Calculated properties

DFT (PBEsol) gives Ag₃Cu₂Ni₂ (space group #12) a mean first-shell distance ⟨R⟩ for the Ni site of 2.398 angstrom.